First-principles data

When In2AlP3 in I-4m2 is calculated with r²SCAN, the bulk modulus is 75 GPa.
We ran r²SCAN on the Zr-Ta-Rh compound Zr$_2$TaRh in No. 123 and found that its electrons per atom (filled shells, Zr 4d) is 3.0, its band centre from the Fermi level (filled shells, Zr 4d) is -2.04 eV, its electrons per atom (filled shells, Ta 5d) is 3.9, its band centre from the Fermi level (filled shells, Ta 5d) is -1.50 eV, its electrons per atom (filled shells, Rh 4d) is 8.3 and its band centre from the Fermi level (filled shells, Rh 4d) is -2.92 eV.
When CaPb<sub>2</sub>S<sub>6</sub>U in #14 is calculated with r2SCAN+rVV10, the field gradient Vzz (U) is 2.94 ×10²¹ V/m² and the field gradient's asymmetry (U) is 0.95.
We ran HSE06 on MnGe2F6 in P21/c and found that its sizes of the largest moments within atomic spheres (Mn) is 4.29 μB.
When Zr5In3Se in P63/mcm is calculated with r²SCAN, the volume is 22.0 Å³ per atom.
We ran r²SCAN on the Cr-Ni-Rh compound Cr$_2$NiRh$_5$ in No. 139 and found that its permittivity at 633 nm (ε1) is -12 and its permittivity at 633 nm (ε2) is 36.
We ran r²SCAN on MnCu3 in Pm-3m and found that its largest spin moment within a sphere is 3.94 μB.
We ran r²SCAN on NiCu12Au3 in P4/mmm and found that its mean Bader charge (Ni) is -0.06 e, its mean Bader charge (Cu) is 0.15 e and its mean Bader charge (Au) is -0.58 e.
We ran r²SCAN on the Sc-Ir-Al compound Sc$_4$Ir$_3$Al in No. 123 and found that its field gradient Vzz (Sc) is 1.42 ×10²¹ V/m², its field gradient's asymmetry (Sc) is 0.99, its quadrupole coupling size (Sc) is 7.56 MHz, its highest NQR line (Sc) is 1.45 MHz and its field gradient Vzz (Al) is 0.03 ×10²¹ V/m².
When Lu(OH)Se in P21/m is calculated with HSE06, the computed band gap is 3.15 eV.
We ran r2SCAN+U on magnesium titanium oxide (MgTi$_2$O$_4$) in No. 4 and found that its mean Bader basin volume (Mg) is 4.7 Å³, its mean Bader basin volume (Ti) is 8.4 Å³ and its mean Bader basin volume (O) is 13.8 Å³.
We ran r²SCAN on Ba6AuIn in R-3 and found that its bulk modulus is 11 GPa.
When the Ti-Zn-Ga compound Ti$_5$Zn$_4$Ga in No. 123 is calculated with r²SCAN, the electrons per atom (filled shells, Ga 4p) is 2.5 and the band centre from the Fermi level (filled shells, Ga 4p) is -3.36 eV.
We ran r2SCAN+rVV10 on sodium titanium vanadium telluride (NaTiVTe$_4$) in No. 1 and found that its states at Fermi level with spin-orbit coupling is 0.34 per eV per atom.
We ran r²SCAN on Pd$_4$Y$_2$GeSi$_3$ in No. 115 and found that its electrons per atom (filled shells, Ge 4p) is 2.9, its band centre from the Fermi level (filled shells, Ge 4p) is -3.89 eV, its electrons per atom (filled shells, Si 3p) is 2.9 and its band centre from the Fermi level (filled shells, Si 3p) is -3.56 eV.
We ran r²SCAN on the Sc-Rh-In compound Sc$_2$Rh$_2$In in No. 71 and found that its elastic constant (C11) is 195 GPa, its elastic constant (C12) is 109 GPa, its elastic constant (C13) is 93.7 GPa, its elastic constant (C22) is 246 GPa, its elastic constant (C23) is 64.3 GPa and its elastic constant (C33) is 164 GPa.